Simulation summary

As1 S6 Sc5 (P-1) (elements: metals) was studied in r2SCAN (remark: another defect is cheaper), where its minimum swap energy ΔE_swap over pairs of unlike atoms equals 4.32 eV.
Au1 In1 Ti1 (F-43m) (elements: metals) was studied in r2SCAN, where its minimum swap energy ΔE_swap over pairs of unlike atoms equals 2.16 eV.
Within r2SCAN, Al2 Ca1 Ir2 (I4/mmm) (elements: metals) is found to have a minimum swap energy ΔE_swap over pairs of unlike atoms of 2.11 eV.
Within r2SCAN, CsCl-type LuIr (elements: metals) is found to have a minimum swap energy ΔE_swap over pairs of unlike atoms of 4.97 eV.
ordered Ga0.5Al0.5O (R-3m) was studied in r2SCAN, where its minimum swap energy ΔE_swap over pairs of unlike atoms equals 2.26 eV.
Within r2SCAN, Co2NbIn (Fm-3m) (elements: metals) is found to have a minimum swap energy ΔE_swap over pairs of unlike atoms of 1.39 eV.
chalcopyrite BeSnAs2 (I-42d) (elements: metals) was studied in r2SCAN+rVV10, where its minimum swap energy ΔE_swap over pairs of unlike atoms equals 0.95 eV.
Within r2SCAN+U, Li1 Ni1 O4 V1 (Imma) is found to have a minimum swap energy ΔE_swap over pairs of unlike atoms of 0.14 eV.